Simulation summary

When solid Sn(C12H28NP2SeTe)2 (C12H28NP2SeTe has SMILES CC(C)P(=[Se])(N=P([Te-])(C(C)C)C(C)C)C(C)C) (molecular crystal, space group P21/c, 4 formula units per primitive cell) is calculated with rev-vdW-DF2, the crystal density is 1.845 g cm⁻³ and the unit-cell length along the unique axis is 9.966 Å. When Sb randomly substituted for Ir in Ir in #225 (defect-to-lattice-site ratio 12.0:100) is calculated with PBEsol, the calculated density is 20.6 g cm⁻³ and the volume change relative to the perfect crystal with the same number of lattice sites (uncertainty at least 0.5 percentage points) is 4.9 %. We ran PBEsol on Ta randomly substituted for Al in RuAl in #221 (concentration 6% on the aluminum sublattice, 2.8 per 100 sites overall) and found that its calculated density is 8.52 g cm⁻³ and its volume change relative to the perfect crystal with the same number of lattice sites (uncertainty at least 0.5 percentage points) is 1.0 %. When Re randomly substituted for Ti in TiSi2 in #70 (concentration 36% on the titanium sublattice, 11.9 per 100 sites overall) is calculated with PBEsol, the calculated density is 6.35 g cm⁻³ and the volume change relative to the perfect crystal with the same number of lattice sites (uncertainty at least 0.5 percentage points) is -3.0 %. When solid Er(bipy)(C6H9O2)3 (C6H9O2 has SMILES CCC(=O)C=C(C)[O-]) (molecular solid, P21/c, 4 f.u. per primitive cell) is calculated with rev-vdW-DF2, the crystal density is 1.629 g cm⁻³ and the unit-cell length along the unique axis is 22.894 Å. When polar Pca2₁ ZrO2 containing Ca on 6.25% of cation sites together with compensating O-site vacancies on 3.12% of O sites ((001) layer biaxially strained by +2%, one Zr30Ca2O62 quasirandom cell, no configurational averaging) is calculated with r²SCAN+rVV10 (remark: the polar phase is strongly distorted), the theoretical density is 5.634 g cm⁻³ and the effective polar-mode frequency is 194 cm⁻¹. We ran r²SCAN+rVV10 on N-doped m-Hf0.5Zr0.5O2 (P21/c), 3.12% of anion sites substituted, with 1.56% compensating O vacancies (epitaxially strained to the (111) plane of the polar phase at -2% biaxial strain, in its own lowest-energy orientation, single Hf16Zr16O61N2 SQS) (remark: the monoclinic phase is strongly distorted) and found that its theoretical density is 7.988 g cm⁻³ and its effective polar-mode frequency is 318 cm⁻¹. We ran PBEsol on Ti randomly substituted for Al in Al3Ti in #139 (D022 lattice, 16% of Al sites (12.0 per 100 sites overall), SCF started from a ferromagnetic guess) (remark: from only two cells; relaxed without spin) and found that its calculated density is 3.64 g cm⁻³ and its volume change relative to the perfect crystal with the same number of lattice sites (uncertainty at least 0.5 percentage points) is 1.6 %. We ran r²SCAN+rVV10 on t-HfO2:Ba (P42/nmc) with 6.25% Ba on the cation sublattice and 3.12% charge-compensating V_O on the O sublattice (epitaxially strained to the (111) plane of the polar phase at +2% biaxial strain, in its own lowest-energy orientation, single Hf30Ba2O62 SQS) (remark: the tetragonal cell is distorted, and is tetragonal only on average) and found that its theoretical density is 9.925 g cm⁻³ and its effective polar-mode frequency is 250 cm⁻¹. We ran r²SCAN+rVV10 on t-HfO2:Ho (P42/nmc) with 12.5% Ho on the cation sublattice and 3.12% charge-compensating V_O on the O sublattice (fully relaxed, single Hf28Ho4O62 SQS) (remark: the tetragonal cell is distorted, and is tetragonal only on average) and found that its theoretical density is 10.339 g cm⁻³. We ran r²SCAN+rVV10 on Sr,W-codoped polar orthorhombic HfO2 (Pca2₁) with 6.25% Sr and 6.25% W on the cation sites (fully relaxed, single Hf28Sr2W2O64 SQS) and found that its theoretical density is 10.127 g cm⁻³ and its effective polar-mode frequency is 290 cm⁻¹. We ran r²SCAN+rVV10 on polar orthorhombic (Pca21) HfO2 with Al on 3.12% of the cation sites, Sc on 3.12% of the cation sites and compensating vacancies on 1.56% of the O sites (stress-free, one quasi-random Hf30AlScO63 cell) and found that its theoretical density is 10.129 g cm⁻³ and its effective polar-mode frequency is 312 cm⁻¹. When solid Fe(C20H28) (C20H28 has SMILES CC(C)(C)C([c-]1cccc1)C([c-]1cccc1)C(C)(C)C) (molecular crystal, space group C2, 3 formula units per primitive cell, an ordered model of a disordered crystal) is calculated with rev-vdW-DF2, the crystal density is 1.308 g cm⁻³ and the unit-cell length along the unique axis is 9.737 Å. We ran rev-vdW-DF2 on solid B3N3Cl6 (SMILES ClB1N(Cl)B(Cl)N(Cl)B(Cl)N1Cl) (molecular crystal, space group R3, 1 formula unit per primitive cell) and found that its crystal density is 2.149 g cm⁻³, its lattice constant a is 8.806 Å, its lattice constant c is 9.912 Å and its lowest optical phonon frequency at Γ is 65 cm⁻¹. We ran PBEsol on Br randomly substituted for Ru in Ru in #194 (defect-to-lattice-site ratio 3.1:100) and found that its calculated density is 12.5 g cm⁻³ and its volume change relative to the perfect crystal with the same number of lattice sites (uncertainty at least 0.5 percentage points) is 1.2 %. When solid Lu(C15H26NSi)(C4H14NSi2)2 (C15H26NSi has SMILES Cc1c(C)c(C)[c-]([Si](C)(C)N2CCCC2)c1C, C4H14NSi2 has SMILES C[SiH](C)[N-][SiH](C)C) (molecular solid, P21/c, 4 f.u. per primitive cell) is calculated with rev-vdW-DF2, the crystal density is 1.443 g cm⁻³ and the unit-cell length along the unique axis is 18.969 Å. When polar orthorhombic (Pca21) Hf0.75Zr0.25O2 with Ti on 3.12% of the cation sites (fully relaxed, single Hf23Zr8TiO64 SQS) is calculated with r²SCAN+rVV10, the theoretical density is 9.244 g cm⁻³ and the effective polar-mode frequency is 305 cm⁻¹. When Ru randomly substituted for Al in Al in #225 (defect-to-lattice-site ratio 5.8:100) is calculated with PBEsol, the calculated density is 3.31 g cm⁻³ and the volume change relative to the perfect crystal with the same number of lattice sites (uncertainty at least 0.5 percentage points) is -3.2 %. When solid Cr(C16H22Si2) (C16H22Si2 has SMILES C[Si](C)(c1ccccc1)[Si](C)(C)c1ccccc1) (molecular solid crystallizing in Pnma with 4 formula units in the primitive cell) is calculated with rev-vdW-DF2, the crystal density is 1.415 g cm⁻³, the smallest unit cell dimension is 9.690 Å, the middle lattice constant is 11.858 Å, the largest lattice constant is 13.180 Å and the lowest optical phonon frequency at Γ is 33 cm⁻¹. We ran PBEsol on La randomly substituted for Si in LaSi2 in #141 (concentration 9% on the silicon sublattice, 6.2 per 100 sites overall) (remark: from only two cells; the lattice partly rebuilt itself on relaxing; a cell changed shape, which a film might not allow) and found that its calculated density is 5.36 g cm⁻³ and its volume change relative to the perfect crystal with the same number of lattice sites (uncertainty at least 0.5 percentage points) is 6.2 %. When randomly located carbon interstitial defects (C_i) in RhSi in #62 (defect-to-lattice-site ratio 6.0:100) is calculated with PBEsol (remark: the interstitials may not be on their most stable site; a cell changed shape, which a film might not allow), the calculated density is 7.73 g cm⁻³ and the volume change relative to the perfect crystal with the same number of lattice sites (uncertainty at least 0.5 percentage points) is 5.2 %. We ran PBEsol on C randomly substituted for Si in ZrSi2 in #63 (concentration 9% on the silicon sublattice, 5.9 per 100 sites overall) and found that its calculated density is 5.03 g cm⁻³ and its volume change relative to the perfect crystal with the same number of lattice sites (uncertainty at least 0.5 percentage points) is -2.4 %.